Crystal	Symmetry	Case	Theory	Remark	Ideal tensile strength (ITS, first local maximum in true stress) [GPa]	Nominal tensile strain at the stress maximum [%]	Relative change in theoretical tensile strength σth vs. the pure host [%]
silicon (Si)	Fd-3m	ordered alloy formed by replacing 1 out of every 16 Si atoms with Be, neutral Si15Be supercell, space group F-43m, uniaxial tension along [111], all other stress components relaxed	RPBE	not checked against measurements; earlier instabilities weren't tested	18.9	20	3.1